Simulation summary

We ran HISS on C12H14Ru in P212121, orthorhombic (under an applied pressure of 3 GPa) and found that its calculated smallest direct gap is 4.345 eV.
When PbH3F in Pnma is calculated with HSE12s, the calculated smallest direct gap is 5.812 eV.